Computed values

## Sr2InAs2 (Cmc21), (100) surface, 6.5 Å film
optB88-vdW results
DOS within ~0.2 eV of E$_{F}$: 0.271 states/eV per atom